Computed values

Interstitial O (1.9 Å into the monoclinic HfO2(010) from the electrode's outer plane; nearest its centre are O at 0.0 Å, Pt at 2.0 Å and Hf at 2.1 Å) in a stack of m-HfO2(010) sandwiched by Pt(111) electrodes was studied in PBEsol on r2SCAN geometries (remark: atoms' shifts narrowly missed their lab check; one small model of the interface), where its initial-state Pt 4f binding-energy shift caused by the defect (one atom 2.0 Å from the defect's centre) equals 0.81 eV, its initial-state Hf 4f binding-energy shift caused by the defect (one atom 2.1 Å from the defect's centre, the lower in value of 2 sorts there) equals -0.33 eV, its initial-state Hf 4f binding-energy shift caused by the defect (one atom 2.1 Å from the defect's centre, the higher in value of 2 sorts there) equals -0.26 eV, its initial-state O 1s binding-energy shift caused by the defect (one atom 2.5 Å from the defect's centre) equals -0.37 eV, its initial-state O 1s binding-energy shift caused by the defect (one atom 2.6 Å from the defect's centre) equals -0.34 eV and its initial-state O 1s binding-energy shift caused by the defect (one atom 2.7 Å from the defect's centre) equals -0.21 eV.